At the PBEsol level, beta-Y2Si2O7 (C2/m) shows a formation energy per atom of -3.34 eV per atom. At the optB88-vdW level, Ga3AlAs2Sb2 (P3m1) (remark: doubtful: it includes the strain energy of another functional's geometry) shows a formation energy per atom of -0.24 eV per atom. At the r2SCAN+rVV10 level, Hf3ZrTi2Au3Cu3 (Cmm2) shows a formation energy per atom of -0.34 eV per atom. According to BEEF-vdW, BiTe2 (C2/m) has a formation energy per atom of -0.14 eV per atom. At the PBEsol level, SrPdP (P63/mmc) shows a formation energy per atom of -1.03 eV per atom. At the PBEsol level, Rh4GaAlSn2 (Pmmm) shows a formation energy per atom of -0.58 eV per atom. According to HSE06, ScY2AlN4 (P2/m) (remark: doubtful: it includes the strain energy of another functional's geometry) has a formation energy per atom of -1.62 eV per atom. According to PBEsol, B11 TiAu has a formation energy per atom of -0.48 eV per atom. At the HSE06 level, CuHg2GaTe3S (Cm) shows a formation energy per atom of -0.35 eV per atom. At the r2SCAN level, In3PAs2 (Imm2) shows a formation energy per atom of -0.38 eV per atom. At the BLYP level, LaIrNi (Imma) (remark: doubtful: it includes the strain energy of another functional's geometry) shows a formation energy per atom of -0.56 eV per atom. According to PBEsol, MgNi3Sc4 (Im-3m) has a formation energy per atom of -0.29 eV per atom. According to PBEsol, KMg4P3 (P4/mmm) has a formation energy per atom of -0.62 eV per atom. At the BLYP level, Lu2NiZnSi2 (Pmm2) (remark: doubtful: it includes the strain energy of another functional's geometry) shows a formation energy per atom of -0.55 eV per atom. According to LDA, Sc2Ge (P-3m1) has a formation energy per atom of -0.27 eV per atom. At the HSE06 level, AgCu7 (Fm-3m) (remark: doubtful: it includes the strain energy of another functional's geometry) shows a formation energy per atom of 0.06 eV per atom.